formula  symmetry  case  functional  remark  result
rhombohedral PdRhSe₃  R-3, no. 148  -  PET-OMAD-S (machine-learned potential)  -  C44 41.34 GPa; ν (Hill average) 0.372; longitudinal acoustic velocity (polycrystalline average) 4.501 km/s; speed of sound (shear waves, polycrystal) 2.031 km/s; Debye temperature from elastic wave velocities 255.1 K
L12 Ni₃Ge(111) slab  Pm-3m, no. 221  10.2 Å slab  DFT (PBEsol)  -  workfunction 4.98 eV
tetragonal HfTiMnRh(110) slab  P4mm, no. 99  4.4 Å slab  r2SCAN meta-GGA  doubtful  calculated band gap 0.00 eV
rhombohedral LiYPo₂  R-3m, no. 166  neutral vacant Y site (VY), 28-atom supercell, elemental reference states  DFT (PBEsol)  -  formation enthalpy 4.75 eV
MnIrPt2  P4/mmm  neutral Mn-on-Pt antisite, 32-atom cell  r2SCAN meta-GGA  -  average outward displacement of the defect's nearest neighbors -0.019 angstrom; maximum host-atom displacement 0.055 angstrom
triclinic In₂AlBSb₄  P1, no. 1  -  HSE06 hybrid DFT  -  density of states within about 0.4 eV of the Fermi energy 0.038 states/eV per atom
delafossite AgInO₂  -  Re-for-In substitution (ReIn), 1/7 substitution  r2SCAN+D3(BJ)  doubtful: the moment doesn't fit the electron count, so bands are partly filled on this k-mesh  total magnetization of the cell 3.044 Bohr magnetons; largest atomic spin magnetic moment 1.745 Bohr magnetons
monoclinic K₂Ir₂TeSe₃  Cm, no. 8  -  r2SCAN meta-GGA  doubtful  hole effective mass (harmonic mean over directions) 0.911 m0
Mn2ZnO6  P-31m  (11-20) surface, 9.6 Å film  vdW-DF-cx  -  density of states within about 0.2 eV of the Fermi energy 0.370 states/eV per atom; degree of spin polarisation around EF 99.87 %; largest atomic spin magnetic moment 2.326 Bohr magnetons
monoclinic Ta₂Nb₆AsP₇  Pm, no. 6  neutral Nb self-interstitial (Nbᵢ), 32-atom supercell, elemental reference states  DFT (PBEsol)  -  formation enthalpy 5.68 eV
orthorhombic InAlBP₃(110) slab  Pmn2₁, no. 31  10.5 Å slab  r2SCAN+SOC  -  E_vac − E_CBM 4.29 eV
monoclinic SrGe₂I₃Br₃  Cm, no. 8  -  r2SCAN+rVV10  -  density 4.462 g/cc; ⟨dNN⟩ 2.908 angstrom; lattice constant a 17.94 angstrom; lattice constant b 4.287 angstrom; cell length c 8.380 angstrom; β angle of the conventional unit cell 99.77 deg
tetragonal Ti₃VC₂N₂  P4/mmm, no. 123  Nb-for-vanadium substitution (Nb_V), 1/4 substitution  DFT (PBEsol)  -  ΔE_sub -0.24 eV
Mg6In8Ga  R-3  -  r2SCAN meta-GGA  -  E_form -0.03 eV atom⁻¹
tetragonal AgH₄WNS₄  I-4, no. 82  Se-for-N substitution (SeN), 1/4 substitution  r2SCAN+D3(BJ)  -  ΔE_sub 3.58 eV
KAg3CdC6N6  P312  neutral Cd interstitial, 34-atom cell, from the pure elements  r2SCAN meta-GGA  doubtful: it relaxed to a cell whose proportions differ from the given one's by over 8%  formation enthalpy 0.90 eV